Relaxed structures from a DFT study of interstitial H near the interface of Al2O3 on 4H-SiC(0001)

They can include metastable forms and reference structures, such as a clean host or a free molecule. Learned potentials proposed many of the starting structures, and made any amorphous part.

A periodic cell (Al100C150H9O162Si150, charge +1), relaxed in HSE06:
571
Lattice="10.6706 11.0892 0 -11.5242 11.0892 0 0.2194 0.2714 24.2736" pbc="T T T"
C -3.359 11.885 0.122
C 7.735 11.884 0.12
C -0.786 3.076 0.219
C -3.803 3.74 0.217
C -4.628 6.652 0.241
C 0.425 8.204 0.197
C -5.522 9.626 0.188
C 5.579 9.622 0.191
C -1.209 14.171 0.242
C -4.22 14.834 0.215
C -7.252 15.525 0.179
C 3.822 15.527 0.206
C -5.05 17.74 0.238
C 0.004 19.296 0.221
C 0.046 0.087 0.3
C -7.679 7.516 0.284
C 3.42 7.51 0.268
C -2.43 8.913 0.25
C -8.518 10.477 0.283
C 2.575 10.474 0.275
C -0.374 11.187 0.286
C -6.361 12.604 0.321
C 4.727 12.602 0.325
C -2.853 19.996 0.279
C 2.206 2.333 0.37
C 1.279 5.227 0.355
C -1.653 5.973 0.425
C 1.753 13.425 0.422
C 0.85 16.327 0.391
C -2.073 17.065 0.44
Si -2.505 2.516 0.795
Si -6.376 6.191 0.786
Si 4.728 6.186 0.772
Si -4.215 8.399 0.8
Si 6.884 8.394 0.806
Si -2.106 10.68 0.848
Si -5.05 11.353 0.811
Si 6.044 11.351 0.81
Si -2.93 13.608 0.8
Si -5.927 14.356 0.847
Si 0.449 1.837 0.885
Si -3.381 5.443 0.911
Si 1.692 7.008 0.855
Si -7.187 9.208 0.912
Si 3.91 9.203 0.903
Si -10.232 9.898 0.898
Si 0.86 9.894 0.881
Si 8.988 10.68 0.864
Si 0.007 12.927 0.925
Si 5.159 14.354 0.852
Si -3.802 16.533 0.913
Si 1.269 18.104 0.886
Si 2.625 4.05 1
Si -0.403 4.734 1.048
Si -1.196 7.696 0.982
Si -8.044 12.159 0.992
Si 3.046 12.156 0.997
Si 2.184 15.143 1.046
Si -1.615 18.783 1.005
Si -0.831 15.829 1.074
C -2.509 2.516 2.725
C -6.374 6.222 2.719
C 4.725 6.22 2.706
C -4.201 8.434 2.717
C 6.897 8.432 2.72
C -5.064 11.382 2.729
C 6.031 11.382 2.727
C -2.936 13.606 2.732
C 0.482 1.799 2.779
C 2.607 4.02 2.845
C -3.377 5.464 2.793
C 1.739 6.961 2.763
C -1.227 7.702 2.837
C -7.216 9.2 2.785
C 3.878 9.2 2.775
C -10.191 9.92 2.786
C 0.902 9.921 2.772
C -2.082 10.666 2.75
C 9.012 10.665 2.76
C -8.061 12.143 2.833
C 3.032 12.143 2.838
C 0.047 12.889 2.807
C -5.931 14.354 2.752
C 5.162 14.354 2.756
C -3.801 16.554 2.796
C 1.315 18.053 2.79
C -0.39 4.735 2.878
C 2.177 15.113 2.881
C -0.816 15.827 2.902
C -1.649 18.789 2.856
Si -1.238 1.299 3.394
Si -2.111 4.228 3.431
Si -5.091 4.991 3.395
Si 3.035 5.754 3.409
Si -2.947 7.198 3.407
Si -5.92 7.944 3.366
Si 5.175 7.942 3.356
Si -8.918 8.687 3.422
Si 2.174 8.684 3.403
Si -0.81 9.435 3.414
Si -3.789 10.157 3.377
Si 7.306 10.158 3.378
Si -6.761 10.906 3.418
Si 4.333 10.905 3.413
Si -9.777 11.643 3.422
Si 1.316 11.64 3.427
Si -1.67 12.386 3.406
Si -4.642 13.112 3.368
Si 6.455 13.113 3.366
Si -7.621 13.874 3.434
Si 3.475 13.873 3.448
Si -2.538 15.318 3.442
Si -5.516 16.08 3.388
Si 2.611 16.848 3.436
Si -3.372 18.286 3.412
Si -1.234 20.526 3.423
Si 0.901 3.506 3.457
Si 0.049 6.473 3.452
Si 0.47 14.596 3.485
Si -0.374 17.563 3.476
C -1.235 1.296 5.294
C 0.904 3.503 5.331
C -2.099 4.238 5.316
C 3.034 5.735 5.3
C 0.047 6.465 5.327
C -2.948 7.203 5.299
C -5.927 7.942 5.277
C 5.168 7.941 5.263
C 2.177 8.679 5.294
C -0.808 9.432 5.301
C -3.794 10.155 5.278
C 7.302 10.157 5.276
C -6.777 10.9 5.304
C 4.318 10.9 5.298
C -9.772 11.638 5.309
C 1.324 11.637 5.312
C -1.664 12.383 5.303
C -4.649 13.112 5.276
C 6.447 13.114 5.274
C -7.63 13.86 5.316
C 3.467 13.861 5.328
C -2.524 15.327 5.326
C -5.511 16.078 5.285
C 5.584 16.079 5.293
C 2.611 16.827 5.326
C -0.375 17.555 5.349
C -3.373 18.292 5.301
C 1.756 19.769 5.314
C -1.233 20.522 5.309
C 0.477 14.593 5.355
Si 0.473 1.778 5.933
Si 2.613 4.005 5.931
Si -0.386 4.736 5.938
Si -3.377 5.479 5.924
Si 4.742 6.222 5.912
Si 1.753 6.957 5.933
Si -1.24 7.703 5.923
Si -4.226 8.435 5.92
Si 6.87 8.435 5.907
Si -7.204 9.173 5.928
Si 3.887 9.171 5.909
Si 0.899 9.909 5.927
Si -2.094 10.656 5.92
Si 9.004 10.659 5.915
Si -5.07 11.387 5.914
Si 6.025 11.389 5.907
Si -8.061 12.131 5.925
Si 3.035 12.13 5.927
Si 0.045 12.864 5.945
Si -2.953 13.604 5.931
Si 8.145 13.606 5.924
Si -5.918 14.352 5.916
Si 5.179 14.354 5.924
Si -3.804 16.569 5.924
Si 4.319 17.314 5.935
Si -1.666 18.794 5.931
Si 0.476 21 5.934
Si 2.187 15.096 5.952
Si -0.813 15.826 5.957
Si 1.331 18.049 5.959
C 0.478 1.773 7.815
C 2.613 3.997 7.816
C -0.384 4.732 7.819
C -3.367 5.482 7.807
C 4.742 6.217 7.798
C 1.75 6.943 7.813
C -1.238 7.702 7.8
C -4.229 8.431 7.809
C 6.866 8.435 7.792
C -7.21 9.171 7.824
C 3.878 9.169 7.8
C 0.902 9.898 7.809
C -2.095 10.655 7.805
C 9.002 10.656 7.801
C -5.079 11.381 7.8
C 6.014 11.383 7.791
C -8.063 12.128 7.808
C 3.035 12.13 7.809
C 0.052 12.861 7.827
C -2.955 13.604 7.818
C 8.14 13.605 7.812
C -5.915 14.353 7.802
C 5.182 14.355 7.812
C 2.188 15.089 7.838
C -0.811 15.824 7.839
C -3.794 16.574 7.806
C 4.319 17.309 7.826
C 1.328 18.036 7.844
C -1.667 18.794 7.809
C 0.479 20.987 7.818
Si -0.818 3 8.427
Si 1.326 5.218 8.448
Si -1.663 5.982 8.438
Si 3.455 7.439 8.428
Si 0.469 8.171 8.442
Si -2.524 8.928 8.438
Si 8.569 8.929 8.43
Si 5.585 9.657 8.43
Si 2.602 10.41 8.439
Si -0.379 11.126 8.432
Si -3.385 11.875 8.44
Si 7.709 11.877 8.429
Si -6.35 12.624 8.42
Si 4.747 12.626 8.422
Si -9.334 13.361 8.442
Si -1.244 14.088 8.439
Si -7.2 15.579 8.43
Si -2.091 17.076 8.449
Si -5.076 17.799 8.435
Si -0.803 22.218 8.424
Si -4.639 6.705 8.461
Si -5.502 9.659 8.461
Si -8.49 10.409 8.452
Si 1.764 13.361 8.454
Si -4.216 14.862 8.451
Si 6.882 14.863 8.458
Si 3.901 15.58 8.453
Si 0.9 16.308 8.477
Si 3.036 18.536 8.464
Si 0.038 19.262 8.458
C -0.83 2.983 10.305
C -1.645 5.995 10.309
C -4.631 6.695 10.349
C 3.441 7.424 10.316
C 0.479 8.153 10.336
C -2.527 8.932 10.315
C 8.556 8.936 10.314
C 5.563 9.644 10.325
C 2.598 10.419 10.342
C -0.373 11.11 10.313
C -3.405 11.87 10.338
C 7.686 11.868 10.327
C -6.351 12.635 10.291
C 4.75 12.632 10.296
C -1.254 14.072 10.317
C -7.198 15.57 10.324
C -2.08 17.093 10.325
C -5.077 17.799 10.316
C -0.799 22.202 10.304
C 1.327 5.196 10.351
C -5.511 9.651 10.368
C -8.495 10.418 10.359
C -9.329 13.364 10.355
C 1.774 13.362 10.367
C -4.206 14.884 10.366
C 6.894 14.88 10.377
C 3.906 15.567 10.351
C 0.896 16.286 10.389
C 3.024 18.528 10.361
C 0.038 19.245 10.358
Si 0.468 1.759 10.883
Si 2.625 3.998 10.941
Si -0.407 4.723 10.927
Si 4.75 6.215 10.92
Si 3.852 9.14 10.904
Si 0.898 9.871 10.943
Si -2.1 10.649 10.905
Si 8.996 10.657 10.878
Si 5.971 11.361 10.945
Si 0.046 12.842 10.897
Si -2.968 13.593 10.897
Si 8.129 13.59 10.891
Si -5.906 14.35 10.915
Si 5.201 14.34 10.939
Si -0.851 15.809 10.948
Si 0.471 20.965 10.943
Si -3.307 5.532 11.038
Si 1.747 6.907 10.952
Si -1.243 7.715 10.951
Si -4.222 8.414 10.999
Si 6.844 8.428 10.962
Si -7.221 9.163 10.959
Si -5.119 11.383 10.972
Si -8.037 12.15 10.953
Si 3.065 12.143 10.953
Si 2.204 15.082 10.966
Si -3.767 16.635 11.003
Si 4.335 17.303 10.952
Si 1.32 18.006 10.976
Si -1.69 18.814 10.972
H 0.474 1.705 12.361
H 4.722 6.202 12.411
H 0.072 12.79 12.371
H 4.301 17.278 12.444
O -0.499 4.671 12.51
O 3.701 9.185 12.55
O -2.011 10.718 12.538
O 9.099 10.746 12.517
O -1.003 15.745 12.529
O 2.789 4.016 12.622
O 1.843 6.852 12.616
O -1.345 7.879 12.606
O -4.176 8.265 12.596
O 6.855 8.345 12.579
O -7.336 9.268 12.606
O 0.877 9.664 12.589
O 5.76 11.324 12.577
O -5.334 11.453 12.604
O -7.887 12.241 12.63
O 3.24 12.21 12.635
O -3.069 13.54 12.562
O 8.043 13.536 12.557
O 5.209 14.229 12.614
O -5.909 14.277 12.586
O 2.382 15.085 12.648
O -3.626 16.854 12.623
O 1.393 17.968 12.638
O 0.418 20.754 12.59
O -3.072 5.675 12.674
O -1.852 19.022 12.651
Al 4.217 10.728 13.396
Al -6.841 10.832 13.456
Al -3.481 18.478 13.463
Al -1.726 4.139 13.644
Al -2.969 7.419 13.556
Al 2.016 8.459 13.648
Al 3.625 13.943 13.591
Al -7.5 13.992 13.554
Al -1.345 20.588 13.631
Al -0.898 9.398 13.685
Al 9.188 12.199 13.691
Al -4.611 13.434 13.731
Al -2.126 15.08 13.687
Al 1.534 19.564 13.687
Al -1.935 12.077 13.76
Al 6.518 13.426 13.803
Al 2.572 5.422 13.917
Al 2.166 16.486 13.942
O -0.746 2.66 14.132
O -1.151 13.638 14.14
O -0.588 11.077 14.41
O 10.51 11.152 14.375
O 7.555 12.012 14.496
O -3.317 3.746 14.619
O -2.378 8.892 14.609
O 8.415 9.166 14.567
O -8.414 10.136 14.582
O 2.731 10.121 14.552
O -3.549 12.103 14.592
O -6.371 13.037 14.626
O -3.763 14.857 14.57
O 3.954 4.396 14.72
O 2.904 7.081 14.711
O 4.809 13.009 14.683
O 3.545 15.454 14.747
O 2.447 18.162 14.727
O 0.497 8.717 14.768
O 5.23 10.158 14.848
Al 7.031 10.37 14.818
Al 1.133 11.045 14.834
O 1.64 12.76 14.838
O -0.042 19.821 14.766
Al -9.981 11.12 14.883
O -9.464 12.82 14.863
O 1.286 4.573 14.961
O 0.876 15.623 14.959
Al 0.723 2.836 15.056
O -1.304 5.24 15.054
O -5.944 10.455 15.108
Al 0.321 13.875 15.059
O -1.708 16.208 15.074
O -3.451 6.81 15.242
O -3.727 17.943 15.195
Al -3.097 5.136 15.727
Al -3.5 16.218 15.711
Al -4.408 11.172 15.763
Al 0.166 5.504 15.988
Al 3.91 9.545 15.954
Al -7.274 9.617 16.035
Al -0.246 16.562 15.98
Al -2.925 8.381 16.215
Al -6.76 12.476 16.239
Al -3.377 19.467 16.248
Al 4.441 12.499 16.301
Al -7.047 15.492 16.403
Al 4.033 15.481 16.438
Al 2.887 7.15 16.474
Al 2.421 18.257 16.484
O -0.123 2.396 16.623
O 1.024 6.884 16.648
Al 0.422 8.613 16.604
O 7.226 9.973 16.595
O -10.475 10.728 16.607
O 0.656 10.661 16.588
O -0.508 13.473 16.644
O 0.554 17.982 16.626
Al -0.042 19.72 16.602
O -5.255 15.477 16.734
O -6.568 8.018 16.828
O 4.591 7.966 16.783
O -8.789 8.891 16.813
O 2.382 8.878 16.818
O 5.815 15.456 16.81
O -3.716 10.013 16.885
O 3.623 11.07 16.91
O -5.102 12.471 16.876
O -7.598 11.12 16.994
O -1.366 8.451 17.142
O -7.426 13.877 17.136
O 3.636 13.862 17.147
O -1.817 19.617 17.106
O 5.955 12.482 17.204
O -2.191 5.062 17.324
O 3.284 5.528 17.261
O -2.607 16.185 17.324
O 2.84 16.63 17.271
Al -0.124 12.009 17.54
Al 0.307 0.997 17.616
O -0.052 15.793 17.637
O 0.365 4.708 17.651
O -3.796 7.455 17.715
Al -4.651 14.041 17.676
Al -1.457 14.66 17.741
O -4.197 18.55 17.687
Al -1.025 3.561 17.759
Al -9.141 10.457 17.831
Al 2.043 10.453 17.771
Al 6.454 14.109 17.825
Al 6.583 10.942 17.915
O -2.966 13.719 18.047
Al -5.461 7.802 18.203
Al 5.686 7.885 18.185
O 8.136 13.754 18.194
O 1.506 12.179 18.308
Al 1.906 5.189 18.411
Al -2.443 6.485 18.355
O -9.594 12.204 18.378
Al 1.464 16.282 18.42
Al -2.864 17.585 18.371
O -1.372 11.242 18.538
O 0.615 9.039 18.594
O 9.809 11.141 18.578
Al -8.189 13.234 18.588
Al 2.862 13.241 18.598
O 0.168 20.157 18.601
O 5.516 9.663 18.694
Al -3.948 10.32 18.673
O -5.525 9.494 18.897
Al -1.162 9.059 18.959
Al -1.625 20.259 18.957
O -0.355 2.503 19.162
O 2.416 3.575 19.21
O -0.895 13.744 19.249
O 1.95 14.662 19.219
O -8.372 9.992 19.319
O 2.715 10.044 19.324
O -5.337 14.575 19.346
O -1.268 7.24 19.422
O 7.197 11.653 19.392
Al 8.797 12.451 19.371
Al -2.347 12.554 19.375
O -1.721 18.397 19.423
O -5.742 6.503 19.535
O 5.412 6.527 19.503
O -4.111 11.913 19.521
O -6.882 12.285 19.478
O 4.197 12.322 19.545
O 5.693 14.613 19.45
O -2.861 9.329 19.605
O 1.729 6.45 19.688
O 8.172 9.259 19.696
H 7.754 10.154 19.667
Al -6.771 10.473 19.679
Al 4.325 10.481 19.714
O 1.27 17.543 19.683
O -2.964 5.532 19.764
Al 1.823 8.443 19.811
O -3.365 16.62 19.771
Al 1.359 19.535 19.832
Al -5.03 16.24 19.934
Al -4.621 5.191 19.983
Al 1.058 2.833 20.113
Al 0.568 13.974 20.13
Al -5.593 13.173 20.453
O -7.721 8.151 20.622
O 3.446 8.183 20.561
Al 5.257 13.341 20.63
Al -1.668 6.3 20.927
Al -2.081 17.404 20.926
Al 4.447 6.913 21.043
O -0.856 9.7 20.986
O 1.055 12.477 21.017
O -1.311 20.813 21.002
Al -6.677 6.924 21.091
O -9.986 12.462 21.063
O 0.666 4.179 21.169
O -1.914 12.247 21.199
O 9.192 12.279 21.207
O 0.262 15.302 21.216
Al 1.505 5.815 21.42
Al -2.567 9.206 21.409
O -6.587 10.34 21.445
Al 1.069 16.943 21.435
O 1.405 9.053 21.51
Al 8.553 9.159 21.495
O 4.541 10.33 21.459
Al -0.389 11.368 21.503
Al 10.733 11.377 21.514
O 0.951 20.205 21.521
O 3.436 5.496 21.598
O -7.099 13.663 21.601
O 2.971 16.603 21.627
O -0.078 6.837 21.734
O -2.81 7.418 21.719
O 3.842 13.721 21.674
O -0.493 17.961 21.736
O -4.64 5.177 21.803
O -4.316 13.442 21.785
O 6.699 13.418 21.782
O -5.07 16.242 21.773
O -3.225 18.472 21.761
O -5.364 7.895 21.873
O 5.747 7.882 21.864
O -1.858 4.689 22.01
Al 3.05 9.336 22.044
O -3.831 10.369 21.959
O 7.292 10.356 21.986
O -2.264 15.794 22.023
Al -8.067 9.343 22.056
Al -8.519 12.538 22.144
Al 2.404 12.544 22.212
Al -3.274 12.042 22.377
Al 7.818 12.039 22.373
Al -3.448 3.966 22.527
Al 0.001 8.526 22.51
Al -5.343 9.613 22.498
Al 5.774 9.594 22.506
Al -3.856 15.058 22.52
Al -0.414 19.644 22.543
Al -4.203 6.81 22.592
Al -7.578 15.173 22.619
Al -4.64 17.866 22.587
Al -0.26 4.21 22.728
Al 3.386 15.214 22.689
Al -0.679 15.321 22.762
O 2.757 10.97 23.044
O -7.572 8.057 23.144
O 3.541 8.057 23.128
O -1.732 9.183 23.128
O -8.332 10.968 23.058
O 0.037 11.539 23.145
O 2.622 2.822 23.191
O 1.23 5.25 23.213
O -11.136 11.434 23.163
O 2.076 13.939 23.239
O 0.806 16.374 23.246
O -2.152 20.231 23.164
H -6.166 12.87 23.501
H 4.91 12.863 23.508
H -1.384 6.287 23.611
H -1.8 17.385 23.626
